Calculated properties

crystal, system, method, remark, result
amorphous SiO₂ with a surface OH concentration of 4.1 × 10¹⁴ cm⁻², "etch step (*O)2SiF2 + HF(g) + H2O(g) → (*O)SiF3 + *OH + H2O(g) (HF breaking the Si-O back bond, with H2O as the proton's relay), one Si at the site coordinated before the step to F at 1.58 and 1.58 Å and O at 1.59 and 1.61 Å, 1.45 nm² simulation cell", r2SCAN+rVV10, "one patch of a glass that a learned potential made; one site of one small amorphous model; the reference surface relaxed to a lower form; the surface is metastable, as it has a lower form", length of the newly formed Si-F bond in the product 1.58 Å; length of the newly formed O-H bond in the product 0.96 Å
Si(111) terminated with one F per outermost Si atom, "etch step (*Si)3Si• + C2F6(g) → (*Si)3SiF + CF3(CF2)(g) (the dangling bond taking F from C2F6), A = 1.15 nm² per surface cell", r2SCAN+rVV10, -, length of the newly formed Si-F bond in the product 1.60 Å